Calculated properties

VZn$_{2}$ (space group I4/mmm)
functional: DFT (r2SCAN)
density: 7.28 g/cm³
energy above competing phases: -23 meV/atom
cohesive energy: 2.66 eV/atom
states at Fermi level: 0.31 per eV per atom

Mg$_{3}$Te$_{2}$Se (space group Cmc2$_{1}$)
functional: r2SCAN+rVV10
density: 3.67 g/cm³
energy above competing phases: 13 meV/atom
cohesive energy: 3.36 eV/atom

Rb$_{3}$TaO$_{4}$ (space group I-42m)
functional: DFT (r2SCAN)
density: 4.60 g/cm³
energy above competing phases: 39 meV/atom
cohesive energy: 5.07 eV/atom

CrSiF$_{6}$ (space group P-1)
functional: r2SCAN+U
density: 3.43 g/cm³
energy above competing phases: -19 meV/atom

ordered Ta$_{2.5}$Nb$_{0.5}$C$_{2}$ (space group C2/m)
functional: DFT (PBEsol)
density: 13.71 g/cm³
energy above competing phases: 71 meV/atom
states at Fermi level: 0.24 per eV per atom

LiNb$_{5}$O$_{8}$ (space group P2$_{1}$/c)
functional: DFT (r2SCAN)
density: 5.31 g/cm³
energy above competing phases: 124 meV/atom
cohesive energy: 6.50 eV/atom

Ag$_{3}$BiTe$_{4}$ (space group P-1)
functional: r2SCAN+rVV10
density: 7.90 g/cm³
energy above competing phases: 38 meV/atom
cohesive energy: 2.83 eV/atom

BaCaAg$_{3}$ (space group Cmcm)
functional: DFT (PBEsol)
density: 6.10 g/cm³
energy above competing phases: 17 meV/atom
states at Fermi level: 0.52 per eV per atom

MgScAlO4 (space group R3m)
functional: r2SCAN+rVV10
density: 3.56 g/cm³
energy above competing phases: 57 meV/atom
cohesive energy: 6.45 eV/atom

LuYO$_{2}$(O$_{2}$) (space group Cm)
functional: DFT (r2SCAN)
density: 7.26 g/cm³
energy above competing phases: 17 meV/atom
cohesive energy: 6.51 eV/atom

Ta2Nb2C3 (space group C2/m)
functional: DFT (r2SCAN)
density: 11.11 g/cm³
energy above competing phases: 10 meV/atom
cohesive energy: 8.07 eV/atom
states at Fermi level: 0.36 per eV per atom

ScZrSb (space group I4/mmm), no spin
functional: DFT (r2SCAN)
density: 6.19 g/cm³
cohesive energy: 4.92 eV/atom
states at Fermi level: 1.077 per eV per atom

ordered Ge$_{0.75}$Si$_{0.25}$ (space group P-4m2)
functional: r2SCAN+rVV10
density: 4.67 g/cm³
energy above competing phases: 8 meV/atom
cohesive energy: 4.24 eV/atom

Ti$_{3}$Tc$_{2}$Pd (space group P-3m1)
functional: DFT (r2SCAN)
density: 8.27 g/cm³
energy above competing phases: 29 meV/atom
cohesive energy: 5.73 eV/atom
states at Fermi level: 0.39 per eV per atom

LiBi9Si6O26 (space group P3)
functional: DFT (r2SCAN)
density: 7.13 g/cm³
energy above competing phases: 45 meV/atom
cohesive energy: 5.04 eV/atom

Dy$_{2}$Au$_{3}$Ga$_{5}$ (space group Cmc2$_{1}$)
functional: DFT (r2SCAN)
density: 11.11 g/cm³
energy above competing phases: -10 meV/atom
states at Fermi level: 0.29 per eV per atom